* ZrTi2Se6, neutral vacant Ti site in a sheet, supercell size: 27 atoms: HISS (remark: doubtful) EA 4.9 eV
* (010)-oriented LaYO4 surface (space group No. 8), film thickness 4.0 Å: r2SCAN EA 0.9 eV
* A-type Y2O3 (space group P-3m1), (10-11) surface, 16.6 Å film: PBEsol EA 1.3 eV [measured: Y2O3 (Ia-3): electron affinity 1.84 eV]
* (100)-oriented Rb2KTcO4 surface (space group No. 82), film thickness 12.7 Å: SCAN+rVV10 EA 2.4 eV
* Ag2GeSSe2 (space group Cmc21), (100) surface, 6.1 Å film: PBEsol EA 4.3 eV
* HgZn3SSe3 (space group Cm), (010) surface, 8.0 Å film: PBEsol EA 4.2 eV
* (001)-oriented pyrite-type FeTe2 surface (space group No. 205), film thickness 9.3 Å: HSE06 (remark: doubtful: this k-mesh is coarse for a metal) EA 4.0 eV
* (100)-oriented ordered In0.5Al0.5S surface (space group No. 5), film thickness 15.0 Å: r2SCAN (remark: doubtful: this method may have relaxed the cell to another structure than the given one) EA 3.8 eV
* SrO, (10-11) slab, thickness ≈ 15 Å: HSE12 EA 2.1 eV
* MnNiS4 (space group No. 12), 2D sheet, 2-layer: MS-PBEl EA 5.7 eV
* (110)-oriented ordered Cd0.5Zn0.5Te surface (space group No. 26), film thickness 3.8 Å: PBEsol+D3(BJ) EA 3.6 eV
* (010)-oriented GaAlS3 surface (space group No. 62), film thickness 5.3 Å: PBEsol EA 4.2 eV
* (010)-oriented NaPSe3 surface (space group No. 12), film thickness 7.7 Å: HSE06 EA 3.0 eV
* (100)-oriented Ga4NPAs2 surface (space group No. 121), film thickness 10.6 Å: AM05 EA 4.2 eV
* (010)-oriented K2HgCl4 surface (space group No. 12), film thickness 6.2 Å: HSE06 EA 2.9 eV
* Hf3Zr2S4Se6 (space group No. 8), 2D sheet, number of layers: 1: HSE06+D3 EA 4.9 eV